Calculated properties

## Sr2Cu3AgSb4 [No. 115]
r2SCAN meta-GGA results
density of electronic states at εF: 0.32 per eV per atom

## V5WMo6 [No. 71]
r2SCAN meta-GGA results
density of electronic states at εF: 0.53 per eV per atom

## PdPtSe2 [No. 115]
r2SCAN meta-GGA results
density of electronic states at εF: 0.12 per eV per atom

## BaPd4F12 [No. 229]
r2SCAN meta-GGA results
density of electronic states at εF: 0.14 per eV per atom

## V5S6 [No. 163]
r2SCAN meta-GGA results
density of electronic states at εF: 0.20 per eV per atom

## Mn2Ni9As [No. 123]
r2SCAN meta-GGA results
density of electronic states at εF: 0.54 per eV per atom

## Ni5GaB [No. 123]
r2SCAN meta-GGA results
density of electronic states at εF: 0.67 per eV per atom

## Mn2NiCuSb2 [R3m]
r2SCAN meta-GGA results
density of electronic states at εF: 0.17 per eV per atom

## Ti4NiBi2 [No. 140]
r2SCAN meta-GGA results
density of electronic states at εF: 0.41 per eV per atom

## La2Pd3AuGe4 [No. 115]
r2SCAN meta-GGA results
density of electronic states at εF: 0.42 per eV per atom

## CrMn3N [No. 31]
r2SCAN meta-GGA results
density of electronic states at εF: 0.55 per eV per atom

## Sc6SnSi2 [No. 71]
r2SCAN meta-GGA results
density of electronic states at εF: 0.64 per eV per atom

## Ba2UCd2As4 [No. 12]
r2SCAN+rVV10 results
density of electronic states at εF: 0.21 per eV per atom

## CeRuIn5 [No. 123]
r2SCAN meta-GGA results
density of electronic states at εF: 0.48 per eV per atom

## Zr2Pt9Au [No. 123]
r2SCAN meta-GGA results
density of electronic states at εF: 0.64 per eV per atom

## TaPdTe2 [No. 14]
r2SCAN+rVV10 results
density of electronic states at εF: 0.33 per eV per atom